Calculated properties

[ωB97X-D3(BJ)] the gas-phase protolysis In(CH3)3 + HN(CH3)2 → In(N(CH3)2)(CH3)2 + CH4: length of the reacting In–C bond in the first reactant = 2.15 Å, In–C Mayer bond order in the first reactant (reacting bond) = 1.03, atomic charge of In in the first reactant from Hirshfeld population analysis = 0.60 e, length of the hydrogen–nitrogen bond that reacts in the second reactant = 1.01 Å, MBO(H–N) for the reacting bond in the second reactant = 0.98
[ωB97X-D3(BJ)] homogeneous gas reaction in which In(C₂H₅)F₂ and Zn(C₂H₅)₂ swap ligands to yield In(C₂H₅)₂F and Zn(C₂H₅)F: In-C distance (new bond, first product) = 2.13 Å, In-C Mayer BO (bond formed, product 1) = 1.01, Hirshfeld charge q(In) in the first product = 0.65 e, length of the new zinc–fluorine bond in the second reaction product = 1.76 Å, Mayer's bond order for the new zinc-fluorine bond in the second-listed product = 0.79, Hirshfeld charge on Zn in the second product = 0.56 e